Au<sub>9</sub>Ti in C2/m, (010) slab, slab thickness = 6.0 Å; PET-OMat-S (machine-learned potential); specific surface energy 1.1 J/m^2
magnesium boron nitride in P4/mmm, (110) slab, slab thickness = 10.9 Å; HISS; valence band maximum below the vacuum level 4.5 eV
AlPtLa<sub>2</sub> in R3m, Sn incorporated on the Al sublattice, on 1 of 8 sublattice sites; AM05; near-Fermi-level density of states (DOS, window half-width ≈ 0.4 eV) 0.779 states/eV per atom
Ge5Si2C9 in Pm, neutral C vacancy (site 1 of 9), 32-atom cell; hybrid DFT (HSE06); near-Fermi-level density of states (DOS, window half-width ≈ 0.4 eV) 0.117 states/eV per atom
copper(II) hexafluorozirconate in C2/m, (001) slab, slab thickness = 12.4 Å; DFT (r2SCAN); mean nearest-neighbour (NN) spacing 1.928 angstrom; vertical distance between the film's topmost and bottommost nuclei 12.10 angstrom; smallest interatomic separation 1.896 angstrom
La2RuPd in Fm-3m, (110) surface, 5.0 Å film; DFT (r2SCAN); mean nearest-neighbour (NN) spacing 2.598 angstrom; vertical distance between the film's topmost and bottommost nuclei 2.866 angstrom; smallest interatomic separation 2.525 angstrom
ordered In<sub>0.5</sub>Ga<sub>0.5</sub>S in Cm, atomically thin sheet, 1-layer slab; DFT (LDA) (remark: doubtful); valence band maximum below the vacuum level 5.6 eV
strontium molybdate in P2<sub>1</sub>/c, vanadium incorporated on the Mo sublattice, on 1 of 4 sublattice sites; hybrid DFT (HSE06); substitution energy E<sub>sub</sub> 0.8 eV
V5Si3 in P63/mcm, As substituting for Si, 1 in 12; DFT (PBEsol); near-Fermi-level density of states (DOS, window half-width ≈ 0.4 eV) 0.883 states/eV per atom; total spin moment per cell 0.000 μ_B; maximum site-projected spin moment 0.000 μ_B
AlNaSi in P4/nmm, (100) slab, slab thickness = 6.2 Å; r2SCAN+D3(BJ); near-Fermi-level density of states (DOS, window half-width ≈ 0.2 eV) 0.293 states/eV per atom
ordered GaTe<sub>0.5</sub>S<sub>0.5</sub> in C2/m, atomically thin sheet, 1-layer slab; MGGAC; E<sub>vac</sub> − E<sub>CBM</sub> 3.9 eV
Ga<sub>2</sub>Co in I4/mmm, (100) slab, slab thickness = 7.9 Å; DFT (r2SCAN); specific surface energy 1.4 J/m^2